Calculated properties

| Compound | Symmetry | Theory | Mean atomic volume [Å3/atom] |
|---|---|---|---|
| Pd3Ag3Sn2 | Pmm2, no. 25 | PET-MAD-S 1.6 (machine-learned potential) | 17.3 |